DFT results

GdAu2In (Fm-3m), neutral Au vacancy, 32-atom cell, from the pure elements by BEEF-vdW (remark: doubtful: it includes the strain energy of another functional's geometry) → E_f 0.8 eV
MnPt9Sn2 (P4/mmm), neutral Pt vacancy (site 1 of 4), 24-atom cell, from the pure elements by PBEsol → E_f 2.2 eV
monoclinic Ga7AlN5P3 (Pm, No. 6), neutral V_Ga defect (site 1 of 7), vs. pure elements, 32 atoms/cell by PBEsol → E_f 3.7 eV
tetragonal Ca2ZrPd9 (P4/mmm, No. 123), neutral V_Pd defect (site 3 of 4), vs. pure elements, 24 atoms/cell by r2SCAN (remark: doubtful: the cell, or its vacuum, may be too small for this result) → E_f 1.2 eV
Rb2CaMgBi2 (P-4m2), neutral Ca-on-Rb antisite, 24-atom cell, from the pure elements by r2SCAN+D3(BJ) → E_f 0.9 eV
tetragonal TiCrAl6 (P4/mmm, No. 123), neutral V_Cr defect, vs. pure elements, 32 atoms/cell by SCAN+rVV10 (remark: doubtful: it includes the strain energy of another functional's geometry) → E_f 1.5 eV
rhombohedral V3Mo2 (R-3m, No. 166), neutral Vac_V defect (next to 7 Mo and 7 V), supercell size: 35 atoms, chemical potential limit: Mo-rich by r2SCAN → E_f 3.3 eV
monoclinic CaGaI3 (C2/m, No. 12), neutral V_Ga defect, vs. pure elements, 30 atoms/cell by optB88-vdW (remark: doubtful: it includes the strain energy of another functional's geometry) → E_f 1.3 eV